Calculated properties

Task: estimate the linear response in r2SCAN result for the aluminum silicide Al$_{3}$Si in Pm$\bar{3}$m, No. 221 (spin-orbit: if heavy).
Answer: λ$_{ep}$ (r2SCAN, with any SOC correction) 0.73

Q: What does hybrid DFT (HSE06) give for Cu2InSbS4 in Cmc21?
A: The calculated smallest direct gap is 1.18 eV.

Q: What does r2SCAN, from the Fermi surface give for Sc$_{3}$TeSe in P2$_{1}$/m, No. 11?
A: The average plasma frequency is 2.05 eV.

Q: What does r2SCAN+rVV10 give for BeSiN$_{2}$ (beryllium silicon nitride) in P$\bar{4}$2c, No. 112?
A: The bulk modulus K is 245 GPa.

Task: estimate the r2SCANh result for LaAg$_{2}$Ti$_{2}$NbO$_{9}$ in Fmmm, No. 69.
Answer: calculated smallest direct gap 2.69 eV, calculated band gap including spin-orbit coupling 2.62 eV, ρ 6.48 g/cm3 and energy relative to competing phases 24 meV per atom

Q: What does r2SCAN+rVV10 give for a (130) slab of GeSe (germanium monoselenide) in Cmc2$_{1}$, No. 36 (remark: perhaps lowered by a distortion)?
A: The E$_{surf}$ is 0.3 J/m2.

Q: What does DFT (r2SCAN) give for YGeAsO6 in P-31c?
A: The κ$_{L}$ along a at 300 K (BTE, r2SCAN) is 16.59 W/(m K), the b-axis lattice thermal conductivity at 300 K from the Boltzmann transport equation with r2SCAN is 16.59 W/(m K), the c-axis lattice thermal conductivity at 300 K from the Boltzmann transport equation with r2SCAN is 12.29 W/(m K), the κ-weighted median phonon MFP (r2SCAN, BTE, 300 K) is 43.7 nm, the isotopically pure average lattice thermal conductivity at 300 K (r2SCAN, BTE) is 15.30 W/(m K) and the fractional four-phonon contribution to the inverse lifetime of heat-carrying phonons at 300 K from Boltzmann transport theory at the r2SCAN level is 3.0 %.

Task: estimate the r2SCAN, for the best-conducting or the mean polarisation result for the rubidium niobium selenide RbNb$_{3}$Se$_{3}$ in P2$_{1}$/m, No. 11 (wavelength: 633, thickness: 10).
Answer: ħω_p of the lowest plasmon (most conductive polarisation or polarisation average) 1.41 eV

Task: estimate the DFT (r2SCAN) result for B$_{2}$O$_{3}$ (boric oxide) in Pbca, No. 61.
Answer: magnetization M 0.0 Bohr magnetons per atom

Task: estimate the DFT (r2SCAN) result for a (001) slab of tantalum niobium boride Ta$_{2}$Nb$_{6}$B in Cmcm, No. 63.
Answer: work function Φ 3.6 eV

Q: What does Boltzmann equation in r2SCAN+U, with Mg's mass set to 65.4 give for the copper magnesium tantalum oxide Cu$_{4}$MgTa$_{3}$O$_{12}$ in R3, No. 146 (temperature: 300, mass of: Mg, mass: 65.4)?
A: The r2SCAN+U BTE mode-averaged phonon linewidth normalized by frequency at 300 K with mass substitution on one element is 2.43 %, the off-diagonal fraction of the phonon thermal conductivity at 300 K in an r2SCAN+U BTE calculation with the mass of one atomic species changed is 13.60 %, the proportion of heat-carrying phonon scattering caused by 4-phonon interactions at 300 K (Peierls-Boltzmann equation, r2SCAN with a Hubbard U correction, one element assigned a different mass) is 8.9 % and the phonon MFP at 50% κ$_{L}$ accumulation at 300 K from the r2SCAN+U BTE with the atomic mass of one element modified is 42.6 nm.

Task: estimate the DFT (r2SCAN) result for the lithium lutetium titanium oxide LiLuTi$_{2}$O$_{6}$ in Pnma, No. 62.
Answer: elastic shear modulus 87 GPa and Young's modulus 227 GPa

Q: What does r2SCAN+rVV10 give for Ag$_{3}$SiTe$_{3}$ in R$\bar{3}$, No. 148?
A: The ρ is 6.27 g/cm3, the energy relative to competing phases is 68 meV per atom and the cohesive energy per atom is 3.12 eV atom⁻¹.

Q: What does DFT (r2SCAN) give for the lanthanum ruthenium rhodium boride LaRuRhB$_{2}$ in F222, No. 22?
A: The ΔH$_{f}$ is -0.7 eV atom⁻¹.

Task: estimate the DFT (PBEsol) result for the iron cobalt boride FeCoB$_{2}$ in Pmc2$_{1}$, No. 26.
Answer: volume per atom 8 A^3/atom

Task: estimate the hybrid DFT (HSE06) result for the lutetium platinum carbide Lu$_{2}$PtC in R$\bar{3}$m, No. 166 (remark: without spin-orbit coupling).
Answer: calculated band gap 0.0 eV

Task: estimate the linear response in r2SCAN result for intermetallic Zr$_{4}$Tc in I4/m, No. 87 (spin-orbit: if heavy).
Answer: electron-phonon coupling constant λ 0.71

Q: What does DD-r2SCANH with spin-orbit coupling give for Zn$_{2}$Ge$_{3}$O$_{8}$ in P4$_{3}$32, No. 212?
A: The calculated band gap is 5.9 eV.

Q: What does a fit to the RPA's screening (on r2SCAN's bands) give for LaSn$_{6}$Ru$_{3}$IrTe$_{6}$ in R$\bar{3}$, No. 148?
A: The inverse screening length is 1.28 Å⁻¹.

Task: estimate the r2SCAN+rVV10 result for Cs$_{4}$Fe$_{3}$AuAl$_{3}$H$_{18}$ in P2/m, No. 10.
Answer: volume per atom 16 A^3/atom

Q: What does r2SCAN+rVV10 give for Th(CN$_{2}$)$_{2}$ in Fddd, No. 70?
A: The total IR intensity per unit volume between 1800 and 2500 cm⁻¹ is 108.62 km/mol per Å³.

Task: estimate the isotropic Eliashberg theory in PBEsol result for ScO in Fm-3m.
Answer: superconducting transition temperature from isotropic Eliashberg theory 16.9 K

Q: What does the Bethe-Salpeter equation (on r2SCAN's bands) give for Rb12Th6Se19 in Cm?
A: The BSE-calculated electron–hole binding energy of the lowest-lying spin-singlet exciton is 0.991 eV, the E(S$_{1}$) − E(T$_{1}$) is 289.7 meV, the energy difference ΔE between the first non-dark singlet state and the lowest singlet state is 659 meV and the energy of the first bright exciton relative to the lowest singlet exciton is 677 meV.

Task: estimate the r2SCAN+rVV10 result for Rb$_{2}$Tl$_{2}$HgMn$_{5}$Te$_{8}$ in P2$_{1}$2$_{1}$2, No. 18 (temperature: 300).
Answer: fractional four-phonon contribution to the inverse lifetime of heat-carrying phonons at 300 K from Boltzmann transport theory at the r2SCAN level 29.5 % and κ-weighted median phonon MFP (r2SCAN, BTE, 300 K) 4.1 nm

Task: estimate the DFT (r2SCAN) result for the intermetallic Co$_{2}$Pt (101) surface in Immm, No. 71.
Answer: work function Φ 5.1 eV

Task: estimate the DFT (r2SCAN) result for a (221) slab of lithium indium phosphide Li$_{3}$InP$_{2}$ in Cmce, No. 64.
Answer: E$_{surf}$ 0.5 J/m2

Q: What does phonons alone in r2SCAN, at 300 K give for ScIn2S4 in Imma?
A: The r2SCAN electron mean free path at 300 K is 1.9 nm.

Q: What does DFT (PBEsol) give for Mg4Ti2O3N3 in P-3m1?
A: The volume per atom is 9 A^3/atom.

Q: What does DFT (r2SCAN) give for the intermetallic Mg$_{3}$Rh$_{4}$Al (11$\bar{2}$0) surface in R$\bar{3}$m, No. 166?
A: The E$_{surf}$ is 1.8 J/m2.

Q: What does DFT (r2SCAN) give for the barium bismuth oxide Ba$_{5}$Bi$_{6}$O$_{18}$ in R$\bar{3}$, No. 148?
A: The ΔH$_{f}$ is -1.7 eV atom⁻¹.

Task: estimate the r2SCAN+rVV10 result for Ti3Ge in Pm-3m.
Answer: volume per atom 16 A^3/atom

Task: estimate the r2SCAN+D4 result for BiAsO$_{3}$ in Pna2$_{1}$, No. 33.
Answer: calculated smallest direct gap 3.40 eV